Calculated properties

| formula | symmetry | system | method | mean outward shift of the defect site's first shell of neighbours [Å] | largest shift of a host atom [Å] |
|---|---|---|---|---|---|
| rhombohedral LiTi₃O₆ | R3, No. 146 | neutral v(Ti) (site 1 of 3), simulation box of 40 atoms | DFT (r2SCAN) | 0.169 | 0.289 |
| Ti2MoCo6Ni3 | R3m | neutral Ni-on-Co antisite (next to 6 Co, 1 Mo, 2 Ni and 3 Ti), 36-atom cell | DFT-PBEsol | 0.008 | 0.027 |
| rhombohedral Y₂SbTe | R3̄m, No. 166 | neutral Te(Sb), simulation box of 28 atoms | DFT (r2SCAN) | 0.059 | 0.060 |
| orthorhombic Y₅Ni₂As | Fmmm, No. 69 | neutral v(As), simulation box of 32 atoms | DFT (r2SCAN) | 0.055 | 0.127 |